First-principles data

With PET-MAD-S 1.6+D3(BJ) (machine-learned potential), we obtain for GaInTe3 (Cmc21, #36) (+1.5% [100] uniaxial strain) a lowest optical-branch frequency at the BZ center (negative for an imaginary mode) of 25.21 1/cm.

With DFT-PBEsol, we obtain for ZnGaIrCa (R3m, #160) an elastic stiffness constant C13 of 34.99 GPa, an elastic stiffness constant C33 of 91.13 GPa, an elastic stiffness constant C44 of 18.65 GPa, an orientationally averaged unscreened plasma frequency of 4.675 eV, an unscreened plasma energy in the basal plane of 5.504 eV and an intraband plasma frequency ωp (E ∥ c) of 2.233 eV.

Calculations on K2Rb3CsAs2 (P3m1, #156) (-2% [0001] uniaxial strain) with DFT-PBEsol yield a lowest optical-branch frequency at the BZ center (negative for an imaginary mode) of 37.45 1/cm.

Calculations on Ni5PTe2 (I4/mmm, #139) with rVV10 yield a bulk modulus of 47 GPa.

With r2SCAN+rVV10, we obtain for NaVOBr3Cl (P1) a computed direct band gap of 0.841 eV.

With DFT (LDA), we obtain for CaMgTe2 (P4/mmm, #123) a lowest optical-branch frequency at the BZ center (negative for an imaginary mode) of 40.85 1/cm.

With DFT-PBEsol, we obtain for RbCa2O6At (R-3) a CBM effective mass of 0.70 m0.

Calculations on In4P3Sb (Amm2, #38) with DFT-r2SCAN yield a lowest optical-branch frequency at the BZ center (negative for an imaginary mode) of 37.56 1/cm, a Tr(κL)/3 at 300 K of 16.75 W/(m K) and an average lattice thermal conductivity of the isotopically pure crystal at 300 K of 16.82 W/(m K).

Calculations on RhMo2Nb2Ta (I4mm, #107) with DFT-PBEsol yield a bulk modulus of 238 GPa.

With MACE-MPA-0 (machine-learned potential), we obtain for CoMgO2 (P4/mmm, #123) (remark: not the ground state) an elastic stiffness constant C44 of 83.67 GPa, a Poisson's ratio (Hill) of 0.269, a longitudinal sound speed in the polycrystalline material of 7.099 km s⁻¹, an aggregate shear-wave velocity VS of 3.991 km s⁻¹ and a Debye temperature ΘD from the average sound velocity of 613.1 K.

Calculations on CuGeF6 (P-1) (-1.5% biaxial strain in the (001) plane) with DFT-r2SCAN yield a lowest optical-branch frequency at the BZ center (negative for an imaginary mode) of 125.4 1/cm.

Calculations on Li2MgH4 (I4/mmm) with DFT-r2SCAN yield a ΔEf of -0.26 eV atom⁻¹.

Calculations on Pt10RhIr (I4/mmm, #139) with PET-OMAD-S (machine-learned potential) yield a lowest optical-branch frequency at the BZ center (negative for an imaginary mode) of 51.43 1/cm.

Calculations on Al2CuNaO4 (R-3m, #166) ((1+1) SL) with DFT-PBEsol yield a median ħω of optical transitions of 9.533 eV.

With DFT (LDA), we obtain for MgCdSnS3 (P3m1) (+1% biaxial strain in the (11-20) plane) a volume per atom of 20.4 Å³/atom.

With PBEsol+DMFT, we obtain for Mn4TiSc (F-43m, #216) (-3% equibiaxial strain in (111)) a largest local d moment surviving at long times in the paramagnet of 0.739 Bohr magnetons, a largest instantaneous d-shell magnetic moment of 2.130 Bohr magnetons and an effective mass enhancement of 1.567.